Simulation summary

At the transition-state theory on rev-vdW-DF2//r2SCAN+rVV10 level, the reaction SiH2Cl2(g) → SiHCl2* + H* (dissociative adsorption) at the two atoms of one dimer (bare Si and bare Si) on adsorbate-free Si(001)-2×1 with one P atom on the nearest crystallographically similar top site not bonded to the site (2.36 nm² cell) (remark: r2SCAN+rVV10 missed its lab check on barriers) shows a common logarithm of the rate constant in s⁻¹ for the adsorbed reactant to cross the barrier at 800 °C of 9.9 and a common logarithm of the rate constant in s⁻¹ for the adsorbed reactant to cross the barrier at 1000 °C of 10.2.
At the transition-state theory on rev-vdW-DF2//r2SCAN+rVV10 level, the reaction SiH3Cl(g) → SiH3* + Cl* (dissociative adsorption; SiH3 goes to the Ge atom and Cl to the Si atom) at neighbouring atoms of two dimers in one row (bare Si and bare Ge) on Si(001)-(2×1):H surface, apart from the reacting sites (2.36 nm² cell) (remark: r2SCAN+rVV10 missed its lab check on barriers) shows a common logarithm of the rate constant in s⁻¹ for the adsorbed reactant to cross the barrier at 800 °C of 11.2 and a common logarithm of the rate constant in s⁻¹ for the adsorbed reactant to cross the barrier at 1000 °C of 11.4.
According to transition-state theory on r2SCAN+rVV10, the reaction AsH2* → AsH* + H* (decomposition of an adsorbed fragment; the group's H moves to a surface Si atom that is two bonds from its site, and its As atom bonds to a surface Si atom that is two bonds from its site) at the two atoms of one dimer (Si-AsH2 and Si-H) on Si(001)-(2×1) with no spectator adsorbates around the reaction site (2.36 nm² cell) (remark: this method missed its lab check on barriers; a bare dimer is flat rather than buckled in some state; a spin crossing wasn't calculated) has a log10 of the rate coefficient for crossing the barrier, in s⁻¹, at 400 °C of 8.5, a log10 of the rate coefficient for crossing the barrier, in s⁻¹, at 600 °C of 9.5, a log10 of the rate coefficient for crossing the barrier, in s⁻¹, at 800 °C of 10.1 and a log10 of the rate coefficient for crossing the barrier, in s⁻¹, at 1000 °C of 10.6.
At the transition-state theory on rev-vdW-DF2//r2SCAN+rVV10 level, the reaction N-H* + Si(nPr)Cl3 → N-Si(nPr)Cl2* + HCl (first ligand exchange) on β-Si3N4(0001) substrate with reactive-site densities of 6.0 NH2/nm² and 6.0 NH/nm² (1.50 nm² cell) (remark: r2SCAN+rVV10 missed its lab check on barriers) shows a common logarithm of the rate constant in s⁻¹ for the adsorbed reactant to cross the barrier at 300 °C of 7.2 and a common logarithm of the rate constant in s⁻¹ for the adsorbed reactant to cross the barrier at 400 °C of 7.9.